{"compound": "tetragonal Li2TlAlSe4", "space_group": "I-4", "system": "(001) plane strained biaxially by -3%", "method": "DFT-PBEsol", "volume per atom [Å³/atom]": 24.2}
{"compound": "Y6Pt3AlGa2", "space_group": "C2", "method": "DFT-r2SCAN", "volume per atom [Å³/atom]": 23.0}
{"compound": "In2Al3As3Sb2", "space_group": "R3m", "method": "DFT-PBEsol", "volume per atom [Å³/atom]": 27.3}
{"compound": "tetragonal Mn4AlC", "space_group": "I422", "method": "DFT-PBEsol", "volume per atom [Å³/atom]": 9.8}
{"compound": "monoclinic Sr2SnI6", "space_group": "C2/m", "system": "(001) plane strained biaxially by +3%", "method": "rVV10", "softest optical mode frequency at q = 0 (negative if unstable) [cm⁻¹]": 16.04}
{"compound": "tetragonal ZrNb2W3", "space_group": "P4/mmm", "method": "PBEsol+DMFT", "long-time d-shell moment in the paramagnet (maximum over sites) [Bohr magnetons]": 0.078, "largest equal-time local magnetic moment of any d shell [Bohr magnetons]": 1.700, "quasiparticle mass enhancement 1/Z": 1.019}
{"compound": "tetragonal Nb5Mo", "space_group": "P4/mmm", "method": "DFT-r2SCAN", "ρλ product along [001] [10⁻¹⁶ Ω m²]": 7.057}
{"compound": "tetragonal HfPtCu2", "space_group": "P4/mmm", "method": "OFR2", "DOS near EF (about ±0.2 eV) [states/eV per atom]": 0.908}